Q: What does HSE06 give for a N-on-B antisite neighboring a vacancy on the B sublattice (N<sub>B</sub>–V<sub>B</sub>) in h-boron nitride (space group #194) (at the measured lattice, charge +1, spin 1, about C2v symmetry, nucleus: B with 3 N at 1.47 to 1.48 Å, 2.46 Å from the atom with the most spin) (remark: in a test radical the isotropic part was over 25% off the all-electron value)?
A: The isotropic ¹¹B hyperfine coupling constant is -0.86 MHz and the ¹¹B anisotropic hyperfine constant b (A∥ = a + 2b) is 1.50 MHz.

Q: What does HSE06 on r2SCAN+rVV10 geometries give for rock salt Al0.75Sc0.25N with Ca on 8.33% of the cation sites and Zr on 8.33% of the cation sites (stress-free, one quasi-random Al28Sc12Zr4Ca4N48 cell) (remark: not checked against measurements)?
A: The valence band top measured from that of the wurtzite phase, using anion alignment is 0.71 eV and the CBM offset from the wurtzite phase with alignment at the anions is -0.75 eV.

Q: What does LAK with a full core hole on r2SCAN geometries give for an O atom (neighbours Ga at 1.87 Å (which has 4 O), Zn at 1.99 Å (4 O), Zn at 2.02 Å (4 O), Zn at 2.26 Å (3 O); 3.45 Å from the defect) at an O vacancy (charge 0; the missing O was bonded to 4 Zn; nearest metals Zn at 1.6 Å, Zn at 1.8 Å, Zn at 1.8 Å, Zn at 2.9 Å and Zn at 3.1 Å) in amorphous In-Ga-Zn oxide (In:Ga:Zn = 1:3:6) (1 eV broadening, energy scale calibrated to ZnO's measured peak) (remark: such values missed their lab check; a learned potential made the glass)?
A: The oxygen K-edge XAS onset (0.25 Mb cross-section threshold) is 532.12 eV, the E<sub>centroid</sub> (O K-edge XAS, 528–548 eV) is 538.40 eV and the O K-edge absorption peak energy (single peak) is 536.5 eV.

Task: estimate the r2SCAN-D4//ωB97X-D3(BJ) result for the gas-phase ligand-exchange reaction IrH(CO)<sub>4</sub> + Zn(C<sub>2</sub>H<sub>5</sub>)<sub>2</sub> → Ir(C<sub>2</sub>H<sub>5</sub>)(CO)<sub>4</sub> + ZnH(C<sub>2</sub>H<sub>5</sub>) (remark: not checked against measurements).
Answer: enthalpy of reaction at 298 K 41.3 kJ mol⁻¹

Q: What does binary-encounter-Bethe (BEB) theory on G0W0 levels//ωB97X-D3(BJ) give for gaseous GaMe(OtBu) (name: (tert-butoxo)(methyl)gallium) (remark: not checked against measurements)?
A: The electron-impact total ionization cross section (TICS) at 8 eV is 0.0664 Å², the electron-impact total ionization cross section (TICS) at 10 eV is 0.341 Å², the electron-impact total ionization cross section (TICS) at 12 eV is 0.965 Å², the electron-impact total ionization cross section (TICS) at 15 eV is 2.89 Å², the electron-impact total ionization cross section (TICS) at 20 eV is 7.41 Å² and the electron-impact total ionization cross section (TICS) at 30 eV is 13.8 Å².

Q: What does HSE06 ΔSCF on r2SCAN geometries give for an O atom (of a hydroxyl; neighbours Ga at 1.86 Å (which has 4 O), Ga at 1.95 Å (5 O); H at 1.009 Å; 1.01 Å from the defect) at an O vacancy holding two H (charge +2; as one H on metal and a hydroxyl; the missing O was bonded to 3 Ga; nearest metals Ga at 1.7 Å, Ga at 2.1 Å, Ga at 2.9 Å, Ga at 3.3 Å and Ga at 3.4 Å) in amorphous Ga2O3 (remark: a learned potential made the glass; without the cell's charged background, about 0.2 eV higher per unit of positive charge)?
A: The O 1s core-level binding energy shift relative to the O average in the defect-free film is 1.43 eV.

Task: estimate the r2SCAN+rVV10 result for the reaction GeH3(g) + H* → GeH4(g) (abstraction by a radical) at a surface Ge atom next to Si on H-terminated Si(001)-(2×1) (computational cell spanning 2.36 nm^2) (remark: so low a frequency is only rough).
Answer: lower bound on the imaginary frequency of the transition state 94 1/cm

Task: estimate the r²SCAN result for F on the As site (F<sub>As</sub>) in cubic Al<sub>3</sub>InAs<sub>4</sub> (space group #215) (atomically ordered alloy).
Answer: d<sub>min</sub>(F–Al), q = -2 1.71 Å and F dopant offset from the lattice site at q = -2 1.23 Å

Task: estimate the r²SCAN result for an In atom (with a share of the trapped electrons; neighbours O at 2.18, 2.18, 2.18 and 2.31 Å; nearest metal In at 2.84 Å; 3.67 Å from the defect) at an O vacancy holding one H (charge -1; as H on metal; the missing O was bonded to 1 In, 1 Ga and 1 Zn; nearest metals Zn at 1.9 Å, Ga at 1.9 Å, In at 2.2 Å, Ga at 3.2 Å and In at 3.7 Å) in amorphous InGaZnO_x (In/Ga/Zn molar ratio 3/2/1) (remark: such values missed their lab check, which had only other elements; a learned potential made the glass; metals trap two of the electrons, and in HSE06 such forms are almost never as stable as charge +1).
Answer: nuclear quadrupole interaction constant C_Q(¹¹⁵In) -252 MHz and electric field gradient asymmetry parameter 0.32

Q: What does HSE06 ΔSCF on r2SCAN+rVV10 geometries give for a Mo atom (bonded to O and 4 Cl, and to O of the surface) of intact adsorbed MoOCl4 on bare monoclinic HfO2(-111) (coverage 0.76 per nm²) (remark: its lab check passed, but had no case like this; its calibration, in a metal, may not carry over; less sure, as electrons probably drifted into a level that the hole pulls down; functionals disagree widely; less sure for a transition metal in a compound)?
A: The E<sub>B</sub>(Mo 3d5/2) (adsorbate-free surface E<sub>vac</sub> = 0, calibrated to one experimental line) is 238.77 eV.

Q: What does PBEsol on HSE06 geometries give for Al on the Si site neighboring Al on the Si site (Al<sub>Si</sub>–Al<sub>Si</sub>) in 4H-silicon carbide (4H polytype, charge -1, spin 1/2, on the hexagonal site of Si and the hexagonal site of Si, about Cs symmetry, nucleus: C with 2 Si at 1.83 to 1.84 Å and 2 Al at 2.00 Å, with the most spin)?
A: The isotropic ¹³C hyperfine coupling constant is 14.2 MHz, the axial component b of the carbon-13 hyperfine tensor (A∥ = a + 2b) is 23.2 MHz and the site spin magnetisation (Voronoi-cell integration) is 0.239 electrons.

Q: What does r²SCAN give for an In atom (bonded to 5 O; 2.97 Å from the defect) at two interstitial H from a split H2 (charge 0; as one H on metal and a hydroxyl; the metals nearest to either H are Zn at 1.6 Å, Zn at 1.7 Å, In at 2.6 Å, Zn at 2.6 Å and In at 2.6 Å) in a-In-Zn-O (cation ratio In:Zn = 2:1) (remark: such values missed their lab check, which had only other elements; a learned potential made the glass)?
A: The nuclear quadrupole interaction constant C_Q(¹¹⁵In) is -220 MHz and the electric field gradient asymmetry parameter is 0.48.

Q: What does r²SCAN give for an O atom (bonded to 1 Ga and 3 Zn; to 1 Ga and 2 Zn without the defect; 2.97 Å from the defect) at an O vacancy (charge 0; the missing O was bonded to 1 Ga and 2 Zn; nearest metals Zn at 1.3 Å, Ga at 1.6 Å, Zn at 1.7 Å, Zn at 3.4 Å and Ga at 3.5 Å) in a-Ga-Zn-O (cation ratio Ga:Zn = 1:2) (remark: such values missed their lab check; a learned potential made the glass)?
A: The C_Q (e²qQ/h) of ¹⁷O is -3.28 MHz and the electric field gradient asymmetry parameter is 0.43.

Q: What does HSE06 ΔSCF on r2SCAN+rVV10 geometries give for a surface O atom (bonded to 2 H and La; donating an H bond to O; 0.1 Å above the adsorbate-free surface's top heavy atom) beside intact adsorbed acetylacetone (enol) on hydroxylated hexagonal La2O3(0001), with 10.0 OH per nm² (coverage 0.83 per nm²) (remark: its lab check passed, but had no case like this; one of several forms of this termination; the surface is metastable, as it has a lower form; at best metastable, as a reacted form is lower; a bond of the surface opens; a little less sure, as it converged slowly)?
A: The E<sub>B</sub>(O 1s) (adsorbate-free surface E<sub>vac</sub> = 0, calibrated to one experimental line) is 536.95 eV.

Task: estimate the r2SCAN molecular dynamics result for a recoiling Ga atom in InGaAs2 (CuAu-ordered zinc blende structure, bonded to 4 As, 144-atom cell at 0 K, kicked along [-0.75 1 0.93], 65° from pointing at a bonded neighbour, on a line that passes 2.0 Å from the In atom 3.6 Å ahead) (remark: not checked against measurements; from the kinematics of one head-on collision with a free atom).
Answer: lowest H ion impact energy that can deliver the threshold recoil for any residual damage 141 eV, lowest He ion impact energy that can deliver the threshold recoil for any residual damage 38.6 eV, lowest B ion impact energy that can deliver the threshold recoil for any residual damage 17.1 eV, lowest F ion impact energy that can deliver the threshold recoil for any residual damage 11.8 eV, lowest Ar ion impact energy that can deliver the threshold recoil for any residual damage 8.56 eV and lowest As ion impact energy that can deliver the threshold recoil for any residual damage 7.94 eV

Task: estimate the RPBE ΔSCF on r2SCAN+rVV10 geometries result for an O atom (bonded to 2 H, and to Cu of the surface) of intact adsorbed H2O on clean Cu(100) (0.99 nm⁻² coverage).
Answer: BE(O 1s) relative to the Fermi edge with single-line experimental calibration 533.28 eV